{"compound": "GaN", "space_group": "#186", "system": "lattice Ga atom given an initial recoil energy, wurtzite structure, bonded to 4 N, 192-atom cell at 0 K, kicked along [0.91 -0.22 -0.69 -1], 48° from pointing at a bonded neighbour, on a line that passes 0.9 Å from the N atom 4.5 Å ahead, one trajectory after a recoil of 29.7 eV", "method": "r²SCAN molecular dynamics", "primary knock-on atom (PKA) kinetic energy E_k at a simulation time of 59.61 fs [eV]": 0.82, "primary knock-on atom (PKA) kinetic energy E_k at a simulation time of 87.02 fs [eV]": 0.41, "primary knock-on atom (PKA) kinetic energy E_k at a simulation time of 129.04 fs [eV]": 0.10, "primary knock-on atom (PKA) kinetic energy E_k at a simulation time of 195.19 fs [eV]": 0.11, "primary knock-on atom (PKA) kinetic energy E_k at a simulation time of 291.45 fs [eV]": 0.09, "primary knock-on atom (PKA) kinetic energy E_k at a simulation time of 433.42 fs [eV]": 0.04}